At the optB88-vdW//rev-vdW-DF2 level, *CH₃NC(CH₃)NC → *CH₂NC(CH₃)NC + *H over Ru(0001) (remark: the same calculation in rev-vdW-DF2 missed its lab check) shows a barrier height from the adsorbed reactant to the transition state of 0.50 eV. According to rev-vdW-DF2, *BCl₃ → *BCl₂ + *Cl over Mo(111) (remark: this method missed its lab check) has a barrier height from the adsorbed reactant to the transition state of 0.05 eV and a transition-state level on the energy profile, with the gas-phase reactant as zero of -2.53 eV. According to RPBE//rev-vdW-DF2, the reaction Rh(acac)3* → Rh(CH3C(O)CHC(CH2)O)(acac)2* + H* on Rh(111) precovered with 3.8 NH per nm² (1.57 nm² cell, acac: acetylacetonate) (remark: the reactant is unbound in this method, so this means little) has a barrier height from the adsorbed reactant to the transition state of 0.26 eV.